First-principles data

formula & system & theory & remark & result \\
\hline
AlN(10-10), with one NH2 on each top Al and one H on each top N & reaction N-AlMe2* + NH2 → N-AlMe(CH2)* + NH3 (hydrogen abstraction by a radical; following N-H* + AlMe3 → N-AlMe2* + CH4; the grafted Al is bonded to one N and one NH2 of the surface), 0.93 nm² cell & r2SCAN+rVV10 & - & ZPE correction to the activation energy relative to the adsorbed state -0.05 eV; zero-point vibrational energy (ZPVE) correction to the transition state energy with respect to the isolated reactants -0.01 eV; zero-point vibrational energy (ZPVE) correction to the energy of reaction, from separated reactants to separated products 0.06 eV \\
single gas-phase pair of neutral Zn and Ga atoms & lowest electronic state found, relative to the separate atoms & scalar-relativistic PBE0 & not checked against measurements & interaction energy at a separation of 1.2 Å 39.35 eV; interaction energy at a separation of 1.3 Å 25.41 eV; interaction energy at a separation of 1.4 Å 16.72 eV; interaction energy at a separation of 1.5 Å 11.03 eV; interaction energy at a separation of 1.6 Å 7.196 eV; interaction energy at a separation of 1.8 Å 2.913 eV \\
zinc blende AlN with Zn on 25% of the cation sites and Ta on 12.5% of the cation sites & stress-free, one quasi-random Al30Zn12Ta6N48 cell & r2SCAN+rVV10 & - & Al effective coordination number 3.9; average first-shell bond length of Al 1.890 Å; Ta effective coordination number 3.9; average first-shell bond length of Ta 1.939 Å; Zn effective coordination number 3.8; average first-shell bond length of Zn 2.024 Å \\
bare TiN(100) slab & reaction [C2H5S]* + Ru(tmm)(CO)3 → [C2H5S]Ru(tmm)(CO)2* + CO (Ru(tmm)(CO)3 = tricarbonyl(trimethylenemethane)ruthenium) at a full inhibitor layer of ethanethiol (bound by EtSH → C2H5S* + ½ H2; 5.0 per nm²), 1.78 nm² cell & r2SCAN+rVV10 & not checked against measurements; an unconfirmed saddle; other bonds change too & energy of the transition state with respect to the separated reactants 1.70 eV \\
dipolar dissociation (DD) channel e⁻ + MoOBr2 → Br⁻ + [MoOBr]⁺ + e⁻ (gas phase) & - & r2SCAN-D4//ωB97X-D3(BJ) & not checked against measurements & thermochemical onset at 0 K 8.78 eV \\
non-polar orthorhombic (Pbcn) HfO2 with Al on 6.25% of the cation sites and Ta on 6.25% of the cation sites & stress-free, one quasi-random Hf28Al2Ta2O64 cell & HSE06 on r2SCAN+rVV10 geometries & not checked against measurements & highest occupied energy level vs. that of the polar Pca2_1 polymorph, aligned on the anions -0.27 eV; conduction band edge relative to that of the polar Pca21 phase, with levels aligned at the anions 0.04 eV \\
polar orthorhombic (Pca21) HfO2 with Al on 18.8% of the cation sites and compensating vacancies on 4.69% of the O sites & stress-free, one quasi-random Hf26Al6O61 cell, single domain, axis 1 the long one and 3 along the polarization as counted from fluorite & PBEsol & not checked against measurements; the polar phase is strongly distorted & elastic stiffness C44 56 GPa; elastic stiffness C55 18 GPa; elastic stiffness C66 80 GPa \\
gas-phase electron-impact dissociative ionization TaCl2Br + e⁻ → Cl⁺ + TaClBr + 2e⁻ & - & PBE0-D3(BJ)//ωB97X-D3(BJ) & not checked against measurements; a ground state's spin is unsure & thermochemical onset at 0 K 17.69 eV \\
polar orthorhombic (Pca21) Hf0.5Zr0.5O2 with Ti on 6.25% of the cation sites & (001) film at -1% biaxial strain, one quasi-random Hf15Zr15Ti2O64 cell, lowest unconstrained path found for polarization reversal in 32 formula units & r2SCAN & not checked against measurements; the path passes a structure below both polar states & polarisation switching barrier 34.5 meV per formula unit \\
one Sb atom on free-standing monolayer h-BN with a single N vacancy & at the transition state for passing through & r2SCAN+rVV10 & - & vertical displacement from the sheet midplane, upward positive 0.03 Å; Bader charge of Sb 0.13 e; Hirshfeld spin population of Sb, N↑ − N↓ 0.00 μ_B; net spin magnetization 0 μ_B; shortest antimony–boron distance 1.94 Å; energy required to deform the sheet 5.89 eV \\
diffusion of the O vacancy in bulk corundum Al2O3 & charge +2 & r2SCAN & not checked against measurements; no finite-size charge correction & migration barrier E_m 1.88 eV \\
gas-phase dissociation SiMe(OEt)⁺ → Si(OEt) + CH3⁺ & - & ωB97M-V//ωB97X-D3(BJ) & not checked against measurements & D(0 K) 5.12 eV \\